Simulation summary

Within r²SCAN+rVV10, an interstitial H atom (H<sub>i</sub>) in PrCd<sub>2</sub>Sb [#123] (remark: 4f moments left out) is found to have an E<sub>bind</sub> (single H interstitial) of -0.24 eV, a volume occupied by a single inserted H atom of 1.2 Å^3 and a Δμ<sub>tot</sub> of the cell upon incorporation of a single H atom of 0.00 μ_B.
An interstitial H atom (H<sub>i</sub>) in Zr<sub>3</sub>O [#155] was studied in r²SCAN, where its E<sub>bind</sub> (single H interstitial) equals 0.58 eV, its volume occupied by a single inserted H atom equals 0.5 Å^3 and its Δμ<sub>tot</sub> of the cell upon incorporation of a single H atom equals 0.00 μ_B.
Within r²SCAN, an interstitial H atom (H<sub>i</sub>) in Mg<sub>3</sub>NpN<sub>4</sub> [#13] is found to have an E<sub>bind</sub> (single H interstitial) of -0.48 eV, a volume occupied by a single inserted H atom of 5.5 Å^3 and a Δμ<sub>tot</sub> of the cell upon incorporation of a single H atom of 1 μ_B.
Within r²SCAN, an interstitial H atom (H<sub>i</sub>) in CaF2-type CoSi<sub>2</sub> is found to have an E<sub>bind</sub> (single H interstitial) of -0.88 eV, a volume occupied by a single inserted H atom of 2.8 Å^3 and a Δμ<sub>tot</sub> of the cell upon incorporation of a single H atom of 0.00 μ_B.
Within r²SCAN, an interstitial H atom (H<sub>i</sub>) in CrB-type YSi [#63] is found to have an E<sub>bind</sub> (single H interstitial) of 0.50 eV, a volume occupied by a single inserted H atom of 0.5 Å^3 and a Δμ<sub>tot</sub> of the cell upon incorporation of a single H atom of 0.00 μ_B.
An interstitial H atom (H<sub>i</sub>) in ThUCu<sub>4</sub>Si<sub>4</sub> [#123] was studied in r²SCAN, where its E<sub>bind</sub> (single H interstitial) equals -0.62 eV, its volume occupied by a single inserted H atom equals 1.6 Å^3 and its Δμ<sub>tot</sub> of the cell upon incorporation of a single H atom equals 0.00 μ_B.
An interstitial H atom (H<sub>i</sub>) in TbAuIn<sub>2</sub> [#63] was studied in r²SCAN (remark: 4f moments left out), where its E<sub>bind</sub> (single H interstitial) equals -0.09 eV, its volume occupied by a single inserted H atom equals 4.3 Å^3 and its Δμ<sub>tot</sub> of the cell upon incorporation of a single H atom equals 0.00 μ_B.
Interstitial H in Ba2FeUO6 [Fm-3m] was studied in r²SCAN+U, where its E<sub>bind</sub> (single H interstitial) equals -0.71 eV, its volume occupied by a single inserted H atom equals 9.3 Å^3 and its Δμ<sub>tot</sub> of the cell upon incorporation of a single H atom equals -1 μ_B.